| formula | space group | system | functional | remark | result |
|---|---|---|---|---|---|
| amorphous mixed oxide of indium, gallium and zinc in the atomic proportions 10:1:1 | - | In atom (bonded to 5 O; to 6 O without the defect; 3.59 Å from the defect) at interstitial H (charge -1; as H on metal; nearest metals In at 1.9 Å, In at 2.0 Å, Zn at 2.5 Å, In at 3.0 Å and In at 3.6 Å) | r²SCAN | such values missed their lab check, which had only other elements; a learned potential made the glass; usually not the lowest form at this charge | ¹¹⁵In C_Q -267 MHz; EFG asymmetry parameter η 0.83 |
| Si3N4 capped with SiO2 | - | N atom (bonded to 3 Si at 1.70 to 1.92 Å; 2.7 Å from the defect's centre; 1.0 Å into the amorphous Si3N4 from the interface) at an O vacancy (charge -1; spin moment 1 μB; 0.4 Å into the amorphous SiO2 from the interface) in a stack | PBEsol ΔSCF on HSE06 geometries | atoms' shifts narrowly missed their lab check; one small model of the interface; the mean of any spin-split line; the carrier is trapped on other atoms nearby | ΔBE(N 1s) vs. the interior mean of defect-free amorphous Si3N4 -0.83 eV |
| added carbon atom in amorphous W4N | - | mean of the values at each cell's most stable position | r²SCAN | a most stable site has a host atom moved to another place, and a lower one may have been missed; a learned potential made the glass | shortest C–host distance 2.09 angstrom; C coordination number 6.7 |
| thermal Ru(Me-amd)2(CO)2/O2/CH3OH ALD process for Ru on Ru(0001) | - | doses: 10 Pa for 2 s then 100 Pa for 10 s then 100 Pa for 10 s, with 5 s purges, Me-amd: N,N'-dimethylacetamidinate | a mean-field microkinetic model on rev-vdW-DF2 (worse than guessing on published processes) | this model missed its lab check; the precursor already loosens a ligand as it lands; the model has no sink for the precursor's carbon, so any that stays limits growth; self-limited growth, with solid RuO2 favoured | net GPC (Ru, 200 °C) 0.72 atoms/nm² |
| the gas-phase dissociation HfCp(NMe2) → HfCp + NMe2 | - | - | CCSD(T)//ωB97X-D3(BJ) | not checked against measurements; spin-contaminated | bond strength (BDE, 0 K) 3.82 eV |
| hafnium zirconium oxide HfZrO4 | Pc | platinum-for-hafnium substitution, polar orthorhombic phase, Hf and Zr in alternate (001) planes, charge -1, spin 1/2, about C1 symmetry, nucleus: O with 2 Zr at 1.99 to 2.09 Å and 1 Pt at 2.20 Å, 2.2 Å from the atom with the most spin | r²SCAN on HSE06 geometries | in a test radical the isotropic part was over 25% off the all-electron value | a_iso(¹⁷O) -104 MHz; A_dip(¹⁷O) (A∥ = A_iso + 2A_dip) -32.7 MHz |
| 4H-SiC | P63mc | As on Si's site next to Be on Si's site, 4H polytype, charge 0, spin 1/2, on the hexagonal site of Si and the quasi-cubic site of Si, about C1 symmetry, nucleus: Si with 4 C at 1.86 to 1.90 Å, 1.86 Å from the atom with the most spin, the highest in isotropic coupling's size of 3 such | PBEsol on HSE06 geometries | - | Voronoi spin population of the atom 0.010 electrons |
| fluorinated monoclinic ZrO2(-111), with 18.0 F per nm² | - | ligand transfer F* + AlCl2(CH3) → Cl* + AlFCl(CH3), which hands Cl to a top Zr atom (originally bonded to 5 F and 3 O), 1.33 nm² cell | rev-vdW-DF2//r²SCAN+rVV10 | not checked against measurements; the starting site has a lower form; the surface is metastable, as it has a lower form | E_ads of the reactant prior to reaction (more negative = stronger binding) -1.14 eV; ΔE_rxn (separated reactants → separated products) 0.14 eV; final-state energy before desorption, relative to the separated reactants -1.11 eV; energy change on desorption of the gaseous product 1.25 eV |
| H2* + F* → HF* + H* on Mo5Si3 (110), Si-terminated surface | - | - | rev-vdW-DF2 | DFT didn't follow the whole path | length of the breaking H-H bond at the TS 0.77 angstrom; length of the forming H-F bond in the transition state 1.89 angstrom; magnitude of the TS imaginary frequency with the slab atoms held fixed 365 1/cm; transition-state net Bader charge of the adsorbate -0.69 e; zero-point energy correction to the forward activation energy 0.05 eV |
| hydroxylated monoclinic HfO2(-111), with 2.3 terminal OH and 2.3 bridging OH per nm² | - | gain peak (mostly the O-H stretch of OH bonded to two Hf) in the infrared difference spectrum (after less before, reacting groups only, field normal to the surface, 20 cm-1 line width) of the step O-H* + O-MoO2Cl* → (O)2MoO2* + HCl (earlier: MoO2Cl2 binds at O-H and loses Cl as HCl), 1.3 nm² cell | r²SCAN+rVV10 | not checked against measurements; other bonds also changed, which the equation doesn't show; the product may have lower forms | IR intensity gained per cell (single-line equivalent at equal height) 33 km/mol |
| elementary step CH3N(CH3)CH2C(CH3)O* + * → CH3CCH2N(CH3)CH3* + O* on NiAl(100) with Al termination | - | - | r²SCAN+rVV10//rev-vdW-DF2 | the same calculation in rev-vdW-DF2 missed its lab check | activation energy from the adsorbed reactant 0.82 eV; apparent activation barrier, referenced to the gas-phase reactant -2.82 eV |
| polar o-Hf0.5Zr0.5O2 with 6.25% of the cations replaced by Mg and 3.12% of the O sites left vacant as compensation | - | film constrained in plane to the (001) net of the polar phase, biaxially strained by 0%, own lowest-energy orientation, alloy modeled by one Hf15Zr15Mg2O62 SQS | LDA | not checked against measurements | ΔE vs. polar Pca21 film 0.0 meV per formula unit |
| single nickel adatom at the B-type step edge, with its triangular microfacet, on osmium (0001) | - | - | transition-state theory on PBEsol with r²SCAN+rVV10's prefactor | the same calculation in r2SCAN+rVV10 missed its lab check on barriers | terrace site-to-site jump frequency per path at 25 °C 3.3e+06 s⁻¹; terrace site-to-site jump frequency per path at 100 °C 5.4e+07 s⁻¹; terrace site-to-site jump frequency per path at 250 °C 1.3e+09 s⁻¹; terrace site-to-site jump frequency per path at 400 °C 7.6e+09 s⁻¹ |
| an N vacancy with added 2 H near the interface of Al2O3 on GaN(0001) | - | 1.5 Å into the GaN from interface 1, the Ga face, (0001), of GaN against Al2O3 | HISS | one site in one model; the same calculation in HSE06 missed its lab check | defect transition level (+1/-1) above EV of GaN 3.45 eV |
| α-quartz SiO2(0001) with 9.7 geminal silanols per nm² after 6.3 OH per nm² were exchanged for Cl | - | one impact of a neutral 25 eV Ar atom, θ = 0° from the surface normal, impact parameter b = 1.52 Å (Cl, height 0.7 Å) and 1.33 Å (O, depth 2.2 Å), T_slab = 0 K, depth = 0 at the topmost host atom, negative above | r²SCAN molecular dynamics | one trajectory, not a mean | depth of the projectile at t = 1.2 fs -4.05 angstrom; depth of the projectile at t = 7.1 fs -3.40 angstrom; depth of the projectile at t = 13 fs -2.75 angstrom; depth of the projectile at t = 19 fs -2.12 angstrom; depth of the projectile at t = 25.2 fs -1.51 angstrom; depth of the projectile at t = 32.1 fs -0.94 angstrom |
| wurtzite AlN | P63mc | Si on Al's site next to a vacancy of N, net spin 0 μB at charge -2 and 1 μB at charge -3 | r²SCAN + one-dimensional multiphonon theory with HSE06 coupling | one charge is never the lowest (negative U); one vibration describes it poorly; such values missed their lab check badly, and real capture can be far faster | direct MPE electron capture cross section at 300 K (initial charge -2) 4.8e-22 cm² |
| gaseous B(OEt) | - | name: ethoxoboron | binary-encounter-Bethe (BEB) theory on G0W0 levels//ωB97X-D3(BJ) | not checked against measurements | total EI cross section (70 eV) 8.93 Å²; total EI cross section (100 eV) 8.77 Å²; total EI cross section (200 eV) 7.05 Å²; total EI cross section (500 eV) 4.19 Å²; total EI cross section (1000 eV) 2.55 Å² |
| rutile SnO2 | P42/mnm | Re on Sn's site, net spin 1 μB at charge +2 and 2 μB at charge +1 | DD-r²SCAN | such values missed their lab check | structural relaxation energy of the q = +2 state from the atomic positions of the q = +1 state 0.92 eV; mean number of phonons emitted (Huang–Rhys factor) on relaxing in charge state +2 from the charge +1 geometry 16; effective phonon energy ħΩ in charge state +2, along the +2/+1 configuration coordinate 51 meV; structural relaxation energy of the q = +1 state from the atomic positions of the q = +2 state 0.88 eV; mean number of phonons emitted (Huang–Rhys factor) on relaxing in charge state +1 from the charge +2 geometry 16; effective phonon energy ħΩ in charge state +1, along the +2/+1 configuration coordinate 50 meV |
| MgZnSe2 | P-4m2 | interstitial K, an ordered alloy, with the pure elements as reservoirs | rev-vdW-DF2 with HSE06 band edges | a lower state may be missing; not checked against measurements | defect formation energy at mid-gap 0.82 eV; lowest-formation-energy charge state at midgap 1 e |
| cubic zirconium nitride ZrN | Fm-3m | gallium-for-nitrogen substitution, chemical potentials bounded by the elemental phases or spontaneous vacancy formation, competing compounds not considered | RPBE on r²SCAN geometries | not checked against measurements | solution energy of Ga under Zr-rich conditions, relative to bulk Ga 3.27 eV; solution energy of Ga under N-rich conditions, relative to bulk Ga 5.24 eV |
| amorphous In-Ga-Zn oxide (In:Ga:Zn = 1:3:2) | - | O atom (bonded to 4 Zn; 3.44 Å from the defect) at an O vacancy (charge 0; the missing O was bonded to 1 In, 2 Ga and 1 Zn; nearest metals In at 1.6 Å, Ga at 2.0 Å, Zn at 2.1 Å, Ga at 2.2 Å and Zn at 3.6 Å) | r²SCAN | such values missed their lab check; a learned potential made the glass | C_Q (e²qQ/h) of ¹⁷O -2.16 MHz; EFG asymmetry parameter η 0.15 |
| zinc telluride ZnTe | - | manganese-for-zinc substitution, lowest-energy configuration for each charge state | HSE06 | not checked against measurements | ΔE^f (q = 0, hydrostatic, ΔV/V0 = -1.5%) 31 meV; ΔE^f (q = 0, hydrostatic, ΔV/V0 = +1.5%) -30 meV; ΔE_form (-2% biaxial strain, (001) plane, q = 0) 34 meV; ΔE_form (+2% biaxial strain, (001) plane, q = 0) -40 meV; change in defect formation energy at -1% strain under uniaxial stress along [110], charge state 0 9 meV; change in defect formation energy at +1% strain under uniaxial stress along [110], charge state 0 -10 meV |
| Eu-doped m-ZrO2 (P21/c), 12.5 cat% Eu, with 3.12% compensating O vacancies | - | σ = 0, single SQS configuration, Zr28Eu4O62 | r²SCAN+rVV10 | not checked against measurements; a more distorted form of the stress-free polar phase is lower | energy difference from the polar Pca2_1 phase, E − E(Pca2_1) -23.5 meV per formula unit |
| initially clean MgO(100) with 5.7 nm⁻² O exchanged for S | - | 1.41 nm² surface cell | r²SCAN+rVV10 | a rebuilt layer, which a real surface needn't reach; from a provisional projection | mean S-Mg ICOHP for added sulfur bonded to 4 Mg -1.61 eV; mean ICOBI per S–Mg bond, added S with 4 Mg neighbors 0.24 |
| adatom of N on free-standing monolayer ZrNCl (β) | - | - | r²SCAN+rVV10 | the same atoms are lower as another defect; not checked against measurements | binding energy of the free neutral atom to the sheet (positive if bound) -0.08 eV |
| gaseous Nb(CF3)Cl4 | - | name: tetrachloro(trifluoromethyl)niobium | ωB97M-V//ωB97X-D3(BJ) | - | Nb 4d weight in the excess-electron MO of the relaxed anion 71 %; Cl 3p weight in the excess-electron MO of the relaxed anion 23 %; added-electron orbital character not attributable to occupied free-atom shells (geometry-optimized anion) 6 %; root-mean-square (RMS) radius of the orbital occupied by the extra electron in the geometry-optimized anion 1.6 angstrom |
| bare, unpassivated (001) surface of the C54 polymorph of TiSi2 | - | Ti atom (bonded to 4 F, and to 2 Si of the surface) of intact adsorbed TiF4, surface coverage 0.64 nm⁻² | r²SCAN on r²SCAN+rVV10 geometries | the thin slab distorts; the surface is metastable, as it has a lower form | Q_Bader of Ti (ground state) 2.04 e; Bader charge of Ti with the core hole (hole charge included) 1.68 e; screening electrons gained by the adsorbate with the core hole (Bader count, which overstates charge transfer) 1.24 |
| Be-substituted AlAs (F-43m, Al-site dopant fraction 6.25%, dopant concentration 1.4×10²¹ cm⁻³) | - | neutral dopants in a periodic supercell, undoped r2SCAN lattice parameters, without SOC | HSE06 on r²SCAN geometries | not checked against measurements | rms hole–impurity matrix element times supercell volume at momentum transfer 0.78 Å⁻¹, 0.18 eV from the band edge 36 eV Å³ |
| amorphous mixed oxide of indium, gallium and zinc in the atomic proportions 1:3:6 | - | Zn atom (bonded to 4 O; 3.71 Å from the defect) at an O vacancy (charge +2; the missing O was bonded to 1 Ga and 3 Zn; nearest metals Zn at 2.3 Å, Zn at 2.5 Å, Zn at 2.6 Å, Ga at 2.8 Å and Zn at 3.2 Å) | r²SCAN | such values missed their lab check; a learned potential made the glass; includes a lasting rearrangement of the glass | ⁶⁷Zn NMR quadrupolar coupling parameter C_Q -17.4 MHz; EFG asymmetry parameter η 0.67 |
| GaAlSb2 | P-4m2 | Cl on Sb's site, an ordered alloy, with the pure elements as reservoirs | r²SCAN+rVV10 with HSE06 band edges | not checked against measurements | defect formation energy at mid-gap 0.34 eV; lowest-formation-energy charge state at midgap 2 e |
| amorphous In-Zn oxide (In:Zn = 1:3) | - | Zn atom (bonded to 5 O; 3.96 Å from the defect) at interstitial H (charge +1; as a hydroxyl; nearest metals Zn at 2.4 Å, Zn at 2.4 Å, Zn at 2.5 Å, Zn at 2.5 Å and In at 3.0 Å) | HSE06 on r²SCAN geometries | such values missed their lab check; a learned potential made the glass; includes a lasting rearrangement of the glass | ⁶⁷Zn NMR quadrupolar coupling parameter C_Q 28.1 MHz |
| on-surface step C6H6* → CHCHCHCHCHCH* at Ir(100) | - | - | harmonic transition-state theory on RPBE//rev-vdW-DF2 | - | log10(kf/s⁻¹) at 200 °C -3.3; log10(kf/s⁻¹) at 300 °C -0.5; log10(kf/s⁻¹) at 400 °C 1.5; 300 °C reverse rate constant, log10(k/s⁻¹) 2.1; log10 of the reactive sticking probability at 300 °C -5.5 |